First-principles data

Task: estimate the r2SCAN meta-GGA result for BeMo2O4 [Fd-3m].
Answer: strain at the best match to Fe(001) that keeps its symmetry 0.2 %, smallest cell that fits Fe(001) within 2% 33 Å², strain at the best simple match to Fe(001) that keeps its symmetry 0.2 % and strain at the best simple match to Fe(001) 0.2 %

Task: estimate the r2SCAN meta-GGA result for tetragonal Al3Co2Mn5 [P4/mmm].
Answer: strain at the best match to Fe(001) that keeps its symmetry 2.6 %, smallest cell that fits Fe(001) within 2% 131 Å² and strain at the best simple match to Fe(001) 2.6 %